Formula; Space group; Case; Theory; Result
wurtzite GaN; P63mc; Mn on Ga's site next to Zn on Ga's site, charge 0, spin 3/2, about Cs symmetry, nucleus: Ga with 4 N at 1.94 to 1.98 Å, 3.18 Å from the atom with the most spin, mean of 2 alike; DD-PBE0 on HSE06 geometries; "⁶⁹Ga quadrupolar coupling constant CQ 8.10 MHz; atomic spin population (Voronoi partitioning) 0.006 electrons"
β-gallium oxide; #12; Zn-Mg pair (Zn_Ga–Mg_Ga), charge -1, spin 1/2, on the Ga site with 4 O at a mean 1.84 Å and the Ga site with 6 O at a mean 2.00 Å, about C1 symmetry, nucleus: Ga with 4 O at 1.81 to 1.88 Å, 1.88 Å from the atom with the most spin; HSE; "⁶⁹Ga quadrupolar coupling constant CQ 25.2 MHz; asymmetry parameter η 0.84; atomic spin population (Voronoi partitioning) -0.006 electrons; s-orbital spin population in the atom's PAW sphere -0.005 electrons; integrated p spin density inside the atomic PAW sphere -0.010 electrons; d-projected spin magnetization within the atom's PAW sphere 0.005 electrons"